crystal  symmetry  method  mean spins with what they induce (Y) [μB]
LaYAgSn  F$\bar{4}$3m, cubic  DFT-r2SCAN  0.93